Crystal & Space group & Case & Functional & Remark & Result \\
\hline
the reaction Ti(N(CH3)2)2Cl2* + H* → Ti(N(CH3)2)2Cl* + HCl* on Si-terminated C54-TiSi2(111) precovered with 13.9 H per nm² & - & 1.36 nm² cell & r2SCAN+rVV10//rev-vdW-DF2 & the same calculation in rev-vdW-DF2 missed its lab check on clean surfaces' barriers; the surface itself rearranges; the barrier may be too high, as the path starts above the reactants' lowest state; the layer rearranges into a higher form than its reference, and a lower one may exist; may include a further rebuilding of the surface & activation barrier from the separately adsorbed reactants 2.34 eV \\
a-HfO$_2$ surface at a coverage of 6.7 OH/nm² & - & band of the O-H stretch of weakly hydrogen-bonded OH bonded to two Hf (the higher in wavenumber of 2 such; 2 modes per cell) at the reacting site before the step O-H* + O-HfCl3* → (O)2HfCl2* + HCl (earlier: HfCl4 binds at O-H and loses Cl as HCl), 1.2 nm² cell & r2SCAN+rVV10 & such values missed their lab check in r2SCAN+rVV10; one small patch, and a learned potential made the glass; rough for a hydrogen-bonded group & anharmonic wavenumber (Morse estimate) 3544 cm-1 \\
Pd at the Σ3 (112)[1-10] symmetric tilt grain boundary in fcc Rh & - & one solute atom per 0.71 nm² & r2SCAN & not checked against measurements & free-surface segregation energy from a substitutional site in bulk Rh (negative if bound) (solute at its most stable site on either fracture surface) -0.69 eV \\
interstitial H near the interface of amorphous Al2O3 on bixbyite In2O3(001) & - & 1.3 Å into the bixbyite In2O3 from interface 2, bonded to 1 O at charge +1, bonded to 1 In at charge -1, Fermi level at the VBM of bixbyite In2O3, against H2 molecules & HISS & one site in one model; its depth differs with its charge; not checked against measurements & formation energy (charge -1) 5.51 eV \\
bare amorphous Al$_2$O$_3$ substrate & - & surface Al atom (bonded to 3 O, and to N of the adsorbate; 0.1 Å below the adsorbate-free surface's top heavy atom) beside intact adsorbed SiMe3(NMe2), coverage 0.90 per nm² & r2SCAN ΔSCF on r2SCAN+rVV10 geometries & its lab check passed, but had no case like this; one small patch, and a learned potential made the glass; at best metastable, as a reacted form is lower & core-level Al 2p3/2 binding-energy shift (relative to the substrate's own line) -1.00 eV; initial-state part of the Al 2p3/2 shift (relative to the substrate's own line) -1.12 eV; final-state (screening) part of the Al 2p3/2 shift (relative to the substrate's own line) 0.12 eV \\
CH$_3$CH(CH$_3$)NCHCH$_3$(ads) → CH$_3$CH(CH$_3$)NCCH$_3$(ads) + H(ads) on CoSi$_2$(110) with mixed Co/Si termination & - & - & RPBE//rev-vdW-DF2 & - & activation barrier from the adsorbed reactant 0.58 eV; energy of the transition state relative to the gas-phase reactant 0.14 eV \\
amorphous In-Zn oxide (In:Zn = 5:1) & - & O atom (bonded to 3 In; 3.60 Å from the defect) at an O vacancy (charge +2; the missing O was bonded to 4 In; nearest metals In at 2.3 Å, In at 2.7 Å, In at 2.7 Å, In at 2.9 Å and In at 3.5 Å) & HSE06 on r2SCAN geometries & such values missed their lab check; a learned potential made the glass; includes a lasting rearrangement of the glass & quadrupole coupling C_Q of ¹⁷O 3.94 MHz \\
Si adatom defect in free-standing monolayer MoSi$_2$N$_4$ & - & - & rev-vdW-DF2 & such values missed their lab check & transition level above valence band (+1/0) 0.43 eV; transition level below conduction band (+1/0) 1.33 eV; transition level relative to the vacuum level (+1/0) -5.15 eV; transition level above valence band (0/-1) 1.83 eV; transition level below conduction band (0/-1) -0.07 eV; transition level relative to the vacuum level (0/-1) -3.75 eV \\
SiH$_2$Cl$_2$* → SiHCl$_2$* + H* on the Si-terminated TaSi$_2$(10$\bar{1}$2) surface with 7.9 CH$_3$O/nm² preadsorbed & - & 1.53 nm² cell & harmonic transition-state theory on optB88-vdW//rev-vdW-DF2 & the same calculation in rev-vdW-DF2 missed its lab check on clean surfaces' barriers; the surface itself rearranges; the layer rearranges into a lower form than its reference; an adsorbed state may be short-lived; it may split as it lands; the layer has a lower arrangement that the search missed; counts from the reactant's rearranged layer; the top may be too high, as its layer is in a higher form than the reactant's; the search may have missed a lower arrangement of the layer; may include a further rebuilding of the surface; the barrier may be too low, as DFT didn't follow the whole path & log10 of the forward rate constant in s⁻¹ (200 °C) 4.0; log10 of the forward rate constant in s⁻¹ (300 °C) 5.2; log10 of the forward rate constant in s⁻¹ (400 °C) 6.1 \\
an Al vacancy near the interface of SiO2 on the polar faces of Al0.25Ga0.75N & - & 3.9 Å into the Al0.25Ga0.75N from interface 2, the N face, (000-1), of Al0.25Ga0.75N against SiO2, at a site bonded to 4 N & HSE06 & one site in one model; a metastable level; not converged with the cell's size; this method missed its lab check & vertical level above valence band of Al0.25Ga0.75N (charge -1 to -2) 2.36 eV; relaxation energy after the vertical transition (charge -1 to -2) 0.72 eV; vertical level above valence band of Al0.25Ga0.75N (charge -2 to -1) 0.99 eV; relaxation energy after the vertical transition (charge -2 to -1) 0.65 eV; mass-weighted displacement ΔQ between the charge states (-1/-2) 2.2 amu^½ Å \\
the reaction Hf(MeCp)(NH)* → Hf(NH)* + (MeCp)* on Hf/N-terminated HfN(100) & - & - & harmonic transition-state theory on optB88-vdW//rev-vdW-DF2 & the same calculation in rev-vdW-DF2 missed its lab check on barriers; close to its periodic image, so may depend on the cell's size & log10 of the forward rate constant in s⁻¹ (200 °C) -6.6; log10 of the forward rate constant in s⁻¹ (300 °C) -3.4; log10 of the forward rate constant in s⁻¹ (400 °C) -1.1; log10 of the backward rate constant in s⁻¹ (300 °C, per site at unit coverages) 4.3 \\
amorphous In-Ga-Zn-O (In:Ga:Zn = 2:3:1) & - & O atom (of a hydroxyl; neighbours Ga at 2.00 Å (which has 4 O), In at 2.28 Å (5 O), Zn at 2.37 Å (5 O); H at 0.974 Å; 0.97 Å from the defect) at interstitial H (charge +1; as a hydroxyl; nearest metals Ga at 2.4 Å, Zn at 2.8 Å, In at 2.8 Å, In at 3.4 Å and In at 3.5 Å), 1 eV broadening, energy scale calibrated to ZnO's measured peak & r2SCAN with a full core hole & not checked against measurements; a learned potential made the glass & peak cross-section of the O K-edge absorption (the only peak) 1.56 Mb \\
a-InGaZnO$_4$ surface at a coverage of 6.9 OH/nm² & - & band of the O-H stretch of hydrogen-bonded OH bonded to Ga (one mode per cell) at the reacting site after the step O-SnMe3* + H2O → O-SnMe2(OH)* + CH4 (earlier: SnMe4 binds at O-H and loses Me as CH4), 1.2 nm² cell & PBEsol & not checked against measurements; one small patch, and a learned potential made the glass; another conformer than in r2SCAN+rVV10; the product may have lower forms & infrared intensity (per cell, field normal to the surface) 140 km/mol \\
AlGaSe$_3$ quintuple layer of α-In$_2$Se$_3$ type (Se-Ga-Se-Al-Se from the top) & - & the polar form is the one with its fourfold metal below, uniform polarization reversal at fixed lattice & r2SCAN & not checked against measurements & switching barrier (from the polar form) 3.66 meV per 5-atom cell; switching barrier (back from the reversed form) 336.37 meV per 5-atom cell \\
indium zinc oxide (amorphous, 2 In per 1 Zn) & - & O atom (neighbours Zn at 2.04 Å (which has 4 O), In at 2.11 Å (5 O), In at 2.18 Å (6 O)), defect-free, quenched sample 4, 1 eV broadening, energy scale calibrated to ZnO's measured peak & LAK with a full core hole on r2SCAN geometries & not checked against measurements; a learned potential made the glass & peak cross-section of the O K-edge absorption (1st of 4 peaks) 0.95 Mb; peak cross-section of the O K-edge absorption (2nd of 4 peaks) 0.63 Mb; peak cross-section of the O K-edge absorption (3rd of 4 peaks) 0.65 Mb; peak cross-section of the O K-edge absorption (4th of 4 peaks) 0.40 Mb \\
wurtzite GaN & P63mc & Cd on Ga's site next to Mn on Ga's site, charge +1, spin 1, about Cs symmetry, nucleus: Cd with 4 N at 2.15 to 2.28 Å, part of the defect, 3.24 Å from the atom with the most spin & DD-PBE0 on HSE06 geometries & - & net spin on the atom (in its Voronoi cell) 0.005 electrons \\
gaseous PCl2(hmds) & - & name: (bis(trimethylsilyl)amino)dichlorophosphine & G0W0@ωB97X-D3(BJ)//ωB97X-D3(BJ) & not checked against measurements & binding energy of occupied level 19 (counted from the highest, with levels of like energy grouped) 22.2 eV; binding energy of occupied level 20 (counted from the highest, with levels of like energy grouped) 23.1 eV; binding energy of occupied level 21 (counted from the highest, with levels of like energy grouped) 24.5 eV; binding energy of occupied level 22 (counted from the highest, with levels of like energy grouped) 25.2 eV; binding energy of occupied level 23 (counted from the highest, with levels of like energy grouped) 27.1 eV \\
gas-phase dissociative ionization e⁻ + Mo(C2Me2)(CO)5 → Mo(CO)5⁺ + MeC≡CMe + 2 e⁻ & - & C2Me2: 2-butyne & B2GP-PLYP-D3(BJ)//ωB97X-D3(BJ) & not checked against measurements & thermochemical threshold energy at 0 K 9.62 eV \\
strontium and tungsten co-doped HfO$_2$, antipolar orthorhombic phase (Pbca), at 3.12% and 3.12% of cation sites, respectively & - & stress-free, one quasi-random Hf30SrWO64 cell & r2SCAN+rVV10 & not checked against measurements & energy relative to the polar Pca21 phase -21.4 meV per formula unit \\
reaction MoCp2Cl2(g) + 10/9 O3(g) → Mo(s) + 4/3 CpH(g) + 10/3 CO(g) + 2 HCl(g) & - & - & r2SCAN+rVV10//rev-vdW-DF2 & this method missed its lab check, putting depositions too far uphill & electronic reaction energy -3.19 eV; reaction free energy with each gas at 1 bar (200 °C) -7.09 eV; reaction free energy with each gas at 1 bar (300 °C) -7.82 eV; reaction free energy with each gas at 1 bar (400 °C) -8.54 eV \\
bixbyite indium sesquioxide & Ia$\bar{3}$, #206 & Re substitutional on In (ReIn), on the In site with 6 O neighbours at a mean 2.18 Å, net spin 2 μB at charge +2 and 3 μB at charge +1, in a metastable form at charge +2 & DD-r2SCAN & the host also self-traps holes; such values missed their lab check & vertical emission energy if radiative (hole capture at charge +1) 1.15 eV; vertical photoionization energy (hole release from charge +2) 3.11 eV \\
copper dialuminide & I4/mcm, #140 & unsupported (100) film with a thickness of 1.1 nm, made, 11 atomic layers, both faces Al-terminated and cut 1.09 Å above the next Al layer, with 3.5 H atoms/nm² adsorbed in an ordered layer on the top face, 300 K, current along [010] & PBEsol on rescaled r2SCAN geometries & not checked against measurements; partly reconstructed from the ideal cut & ballistic conductance per width 9.84 G₀/nm; ballistic conductance per cross-sectional area 0.692 ×10¹⁵ S/m²; ratio to the bulk's ballistic conductance per area 0.725; ratio to the bulk's conductivity (at the same constant relaxation time) 0.545; ratio to the clean film's ballistic conductance (along the same crystal direction) 0.774 \\
gas-phase ion-pair formation e⁻ + MoOCl(OiPr) → MoCl(OiPr)⁺ + O⁻ + e⁻ & - & - & CCSD(T)//ωB97X-D3(BJ) & not checked against measurements; some of this molecule's thresholds have a large triples correction & thermochemical threshold energy at 0 K 12.62 eV \\
gaseous Pt(CO)2(py) & - & name: dicarbonyl(pyridine)platinum & binary-encounter-Bethe (BEB) theory on G0W0 levels//ωB97X-D3(BJ) & not checked against measurements & electron-impact ionization rate coefficient (Maxwellian electrons, kT = 2 eV) 1.3e-15 m³/s; electron-impact ionization rate coefficient (Maxwellian electrons, kT = 3 eV) 8e-15 m³/s; electron-impact ionization rate coefficient (Maxwellian electrons, kT = 5 eV) 4.3e-14 m³/s; electron-impact ionization rate coefficient (Maxwellian electrons, kT = 10 eV) 2e-13 m³/s \\
InAl3P4 & P-43m & Bi on P's site, an ordered alloy & r2SCAN & - & unpaired electrons (charge +1) 1; unpaired electrons (charge 0) 0.0; local moment on the Bi atom (charge +1, in its PAW sphere) 0.34 μB \\
Ru(0001)/a-SiO$_2$/Ru(0001) stack with 1.1 extra O atoms per nm² & - & O atom (bonded to 1 Si at 1.62 Å and 1 Ru at 1.98 Å with an angle of 117°; 3.2 Å from the defect's centre; 1.9 Å into the amorphous SiO2 from the electrode's outer plane) at Si on Ru's site (in the electrode's outer plane) in a stack & r2SCAN ΔSCF & atoms' shifts narrowly missed their lab check; one small model of the interface & core-level O 1s binding-energy shift (relative to the same atom without the defect) -0.98 eV \\
C$_2$H$_6$ adsorbed on hydroxylated rutile SnO$_2$(110), with 4.7 terminal OH and 4.7 bridging OH per nm² & - & coverage 0.78 per nm², intact & r2SCAN+rVV10 & - & shortest nonbonded distance from adsorbate C to surface H 2.80 Å; largest change in C-H bond length on adsorption 0.001 Å; largest change in C-C bond length on adsorption 0.001 Å \\
bilayer of MoSiGeN4 (N-Ge-N-Mo-N-Si-N from the bottom) on MoSiGeN4 (N-Si-N-Mo-N-Ge-N from the bottom) sliding from AbBcBbA BaAcAaB to AbBcBbA CbBaBbC stacking & - & sites lettered from the bottom, anions in capitals & optB86b-vdW & not checked against measurements; this method probably binds layers somewhat too strongly & interlayer binding energy (in AbBcBbA BaAcAaB stacking) 27.38 meV/Å²; sliding barrier (out of AbBcBbA BaAcAaB stacking) 32.66 meV per unit cell; sliding barrier per area (out of AbBcBbA BaAcAaB stacking) 4.324 meV/Å²; sliding barrier (out of AbBcBbA CbBaBbC stacking) 1.92 meV per unit cell \\
low-cristobalite SiO$_2$ (101) facet terminated by single silanols at 4.9/nm² & - & C atom (in a molecule with no bond to the surface; bonded to H, C and N; one of 2 alike) of intact adsorbed imidazole, coverage 0.61 per nm² & PBEsol ΔSCF on r2SCAN+rVV10 geometries & not checked against measurements & core-level C 1s binding-energy shift (relative to C bonded to H, C and N in gaseous imidazole, a mean over 2 such atoms) -0.32 eV \\
metal-insulator-metal stack of monoclinic (010) HfO$_2$ with (001) TiN electrodes & - & O atom (bonded to 3 Hf at 2.10 to 2.45 Å and 1 La at 2.29 Å; bonded to the added La; 3.2 Å into the monoclinic HfO2(010) from the electrode's outer plane) at La on Ti's site (1.0 Å outside the electrode's outer plane) in a stack & LAK ΔSCF on r2SCAN geometries & atoms' shifts narrowly missed their lab check; one small model of the interface; the stack has a lower, rebuilt form; includes a wider rearrangement of the stack & core-level O 1s binding-energy shift (relative to the same atom without the defect) 0.42 eV \\
InAl$_7$N$_8$ & Cm, #8 & Re substitutional on Al (ReAl), an ordered alloy, on the 4b site with 4 N neighbours at a mean 1.90 Å, with the pure elements as reservoirs & r2SCAN with HSE06 band edges & not checked against measurements & formation energy with Fermi level in mid gap 5.91 eV; most stable charge with Fermi level in mid gap 2 e \\
C on Si's site with added H near the interface of nitrided SiO2 on the polar faces of 4H-SiC & - & 0.7 Å into the 4H-SiC from interface 1, the Si face, (0001), of 4H-SiC against nitrided SiO2 & HSE06 & one site in one model; the passivant doesn't stay bonded at the defect; its depth differs with its charge & net spin moment (charge state +3) 0.00 μB; largest Hirshfeld spin of one atom, on C (charge state +3) 0.23 μB \\